Calculated properties

We ran r2SCAN on V2Pd3 (space group I4/mmm, #139) and found that its formation energy is -0.23 eV/atom.